We ran DFT-LDA on Mo4Pd4TiV3 (I4mm, no. 107) and found that its theoretical band gap is 0.0 eV.
We ran DD-r2SCANH on K2LiNaTe2 (P-4m2, no. 115) and found that its theoretical band gap is 3.9 eV.
When the (100) facet of Mo2RuTe4 (P-1, no. 2) (13.8 Å film) is calculated with DFT (PBEsol) (remark: doubtful: the gap is so narrow that the bands may be crossed or inverted), the theoretical band gap is 0.1 eV.
When CoO2 (R-3m, no. 166) is calculated with HSE06+D3(BJ) (remark: doubtful), the theoretical band gap is 2.4 eV.
When the (11-20) facet of F6GaInMn (P312, no. 149) (8.1 Å film) is calculated with HSE06 hybrid DFT, the theoretical band gap is 4.7 eV.
When the (110) facet of RhTa4 (I4/m, no. 87) (15.1 Å film) is calculated with r2SCAN+D3(BJ)-ATM, the theoretical band gap is 0.0 eV.
When the (110) surface of Cs2RuCl6 (Fm-3m) (14.3 Å film) is calculated with DFT (PBEsol), the theoretical band gap is 0.0 eV.
When the (110) facet of InSbSn2 (I-42d, no. 122) (9.3 Å film) is calculated with DFT-LDA, the theoretical band gap is 0.0 eV.